TaNbW2As8 in Cm was studied in PET-OMAD-S (machine-learned potential), where its energy of formation equals -0.34 eV per atom.
Within GGA-PBEsol, TbYNi4 in F-43m is found to have an energy of formation of -0.44 eV per atom.